Calculated properties

| Formula | Symmetry | System | Theory | Remark | γ_surf [J m-2] |
|---|---|---|---|---|---|
| (010)-oriented Cd2ZnS2Se surface | No. 44 | 18.2 Å thick layer | SCAN | doubtful: it includes the strain energy of another functional's geometry | 0.48 |